ZnMe2 adsorbed on bare TiN(100), non-dissociative adsorption, θ = 0.86 nm⁻²; rev-vdW-DF2; length of the shortest adsorbate-to-surface Zn-N bond: 2.13 Å